DFT results

crystal; space group; method; remark; E_f [eV/atom]
LiGaTe2; I4/mcm; r²SCAN; -; -0.62
SrPbWMoO8; I-4; HSE; -; -2.23
Ba3BiO; Pm-3m; HSE; doubtful: it includes the strain energy of another functional's geometry; -1.58
NiPdO2; I4122; SCAN+rVV10; doubtful: it includes the strain energy of another functional's geometry; -0.92
CsCa4P2As; P4/mmm; HSE; -; -0.99
In2GaAsSb2; P-4m2; r²SCAN; -; -0.27
Mg3Zn3GeO8; C2/m; optB88-vdW; doubtful: it includes the strain energy of another functional's geometry; -2.23
Ta5NbC3; P3m1; r²SCAN; -; -0.71
CdIn2SnO6; R3; SevenNet-0 (machine-learned potential); -; -1.53
Ga4GeAs2Se; I-42m; GGA-PBEsol; -; -0.29
CsAlC2S2O4; P-1; r²SCAN; -; -1.46
Ga4PAs3; Pm; r2SCAN+D3(BJ); doubtful: it includes the strain energy of another functional's geometry; -0.44